Simulation summary

With GW (G₀W₀@PBE), we obtain for cubic perovskite CsCdF3 (space group Pm-3m) a calculated bandgap of 5.89 eV.
With PBEsol+D3, we obtain for H₁₂CuSnN₂O₆ (space group P1̄, #2) (+3% biaxial strain parallel to (100)) a calculated bandgap of 0.72 eV.
With HSE06@PBE, we obtain for Li₂ZrWO₆ (space group R3, #146) (-3% biaxial strain parallel to (0001)) a calculated bandgap of 4.97 eV.
Calculations on ScTaO₄ (scandium tantalate) (space group P4̄m2, #115) (keeping the AlTaO₄ lattice) with r²SCAN0 yield a calculated bandgap of 5.22 eV.
Calculations on ordered Sn₀.₂₅Si₀.₇₅C (space group Cm, #8) with HSE06@PBE yield a calculated bandgap of 2.87 eV.
With LDA, we obtain for Ru2B3 (space group P63/mmc) (-1% biaxial strain in the (10-10) plane) a calculated bandgap of 0.00 eV.
As measured, TiO2 (rutile, P42/mnm) at ambient pressure has a band gap of 3.1 eV (nominal reported gap). Calculations on rutile titania (at 7.5 GPa) with GFN1-xTB (tight binding) yield a calculated bandgap of 1.47 eV.
Calculations on AlTaO4 (space group P1) (Cm order with 62% unlike pairs) with HSE03 yield a calculated bandgap of 5.10 eV.
With HSE06, we obtain for Sr₂SnTiO₆ (space group I4/m, #87) a calculated bandgap of 4.46 eV.
With HSE06, we obtain for YScH₆O₆ (space group P6̄, #174) a calculated bandgap of 5.96 eV.
With HSE06@PBE, we obtain for BaSnHf₂O₆ (space group P4/mmm, #123) (at 10 GPa) a calculated bandgap of 4.31 eV.
Calculations on ReMn₅Pt₂ (space group P4/mmm, #123) (-3% biaxial strain parallel to (001)) with PBE yield a calculated bandgap of 0.00 eV.
With HSE03, we obtain for neighborite (sodium magnesium fluoride) (+1.5% strain applied along the [100] axis) a calculated bandgap of 8.91 eV.
With LDA, we obtain for MgSe2 (space group I4/mmm) a calculated bandgap of 0.00 eV.
Calculations on CsK₃Hg₄Sb₄ (space group P2/m, #10) (uniaxial [100] strain of +4.5%, laterally clamped) with WC yield a calculated bandgap of 0.00 eV.
Calculations on Pd2GeSi (space group P4mm) (+2.25% shear strain between [110] and [001]) with revTPSS yield a calculated bandgap of 0.00 eV.
With HSE06@PBE, we obtain for GaB₃P₄ (space group P4̄3m, #215) a calculated bandgap of 1.15 eV.
Experimentally, ZnS (F-43m) has a band gap of 3.68 eV (cubic, 298 K). With HSE06@PBE, we obtain for zinc-blende ZnS a calculated bandgap of 3.38 eV.
Calculations on TlSe-type In₀.₅Ga₀.₅Se with rev-vdW-DF2 yield a calculated bandgap of 0.00 eV.
Experimentally, WO3 (P21/c) has a band gap of 2.7 eV. Calculations on ReO3-type tungsten(VI) oxide with AM05 yield a calculated bandgap of 0.55 eV.
With PBEsol, we obtain for AgRu (space group P6̄m2, #187) a calculated bandgap of 0.00 eV.
Calculations on Sn2S3Se (space group P21/m) (-0.75% biaxial strain in the (001) plane) with PBE0@PBE yield a calculated bandgap of 2.17 eV.
With PBEsol, we obtain for RbO (space group P-62m) a calculated bandgap of 2.03 eV.
Calculations on YScV2Si4S4 (space group I4mm) with r2SCAN yield a calculated bandgap of 0.00 eV.
Calculations on CdIn₂SiO₆ (space group I4/m, #87) with HSE06 yield a calculated bandgap of 1.46 eV.
With HSE03, we obtain for LiScCu₂O₄ (space group P4/mmm, #123) a calculated bandgap of 0.00 eV.
Calculations on HfNbCN (space group R3m, #160) with r²SCAN+D3(BJ) yield a calculated bandgap of 0.00 eV.
With PBE, we obtain for PtNiCu₂ (space group C2/m, #12) a calculated bandgap of 0.00 eV.
Calculations on Fe₃GeS₄O (space group P6̄m2, #187) ((0001)-plane biaxial strain: +2.4%, cell clamped out of plane) with PBE yield a calculated bandgap of 0.00 eV.
With PBEsol, we obtain for CsTlFBr (space group P4mm) a calculated bandgap of 2.68 eV.
With HSE06@PBE, we obtain for ZrGeSi₄N₈ (space group Pm, #6) a calculated bandgap of 3.89 eV.
Calculations on AlSb₂BiTe₅ (space group P3m1, #156) with r²SCAN+rVV10 yield a calculated bandgap of 0.00 eV.